r²SCAN run on TiCu₄Be (P6̄m2, #187) finished: D_calc = 7.24 g/cc, energy above the convex hull of competing phases = 97 meV/atom, cohesive energy of the solid = 4.04 eV/atom, DOS(E_F) = 0.59 per eV per atom
GGA-PBEsol run on Li2HgS2 (I4/mmm) finished: D_calc = 3.52 g/cc
r²SCAN run on ScPt₂Sn₂ (P6₃/mmc, #194) finished: volume per atom = 21.3 Å3/atom
DD-RSH-CAM with spin-orbit coupling run on Tl₂InBr₃ (P3̄m1, #164) finished: offset of the lowest direct gap above the band gap calculated with DD-RSH-CAM = 0.30 eV